With rev-vdW-DF2, we obtain for chlorine transfer to the surface (Si₂Cl₆* → SiCl₂SiCl₃* + Cl*) on tetragonal MoSi₂(112) with Si termination and an initial Si adatom density of 16.9 nm⁻² (lateral cell area: 1.24 nm²) (remark: the layer has a lower arrangement that the search missed; the surface itself rearranges; counts from the reactant's rearranged layer; DFT didn't follow the whole path) a Cl-Si distance in the transition state (breaking bond) of 2.14 Å, a magnitude of the transition state's imaginary frequency (rigid slab) of 31 cm-1, a net Bader charge on the adsorbate in the transition state of -0.39 e and a zero-point correction to the forward barrier of -0.02 eV. Calculations on SiH₂Cl₂(ads) → SiH₂Cl(ads) + Cl(ads) over Cl-precovered (7.2 per nm²) Ru/Si-terminated RuSi(110) of the CsCl type (lateral cell area: 0.97 nm²) with rev-vdW-DF2 (remark: the saddle has no imaginary mode on a rigid slab; the surface itself rearranges; the layer rearranges into a higher form than its reference, and a lower one may exist; the saddle is mainly another motion than the bond's breaking) yield a Cl-Si distance in the transition state (breaking bond) of 2.95 Å, a net Bader charge on the adsorbate in the transition state of -0.11 e and a zero-point correction to the forward barrier of -0.04 eV.